DFT results

With HSE06, we obtain for CsBe4As2P [C2/m] an energy of formation of -0.28 eV per atom.

Calculations on Ti3Mo [Immm] with PET-MAD-S 1.6 (machine-learned potential) yield an energy of formation of -0.10 eV per atom.

With PBEsol, we obtain for Ta3Co4Al intermetallic [P4/mmm] an energy of formation of -0.32 eV per atom.

With SevenNet-0 (machine-learned potential), we obtain for Mn2CoAl2B2 [Cmmm] (remark: doubtful: it relaxed to a cell whose proportions differ from the given one's by over 8%) an energy of formation of -0.56 eV per atom.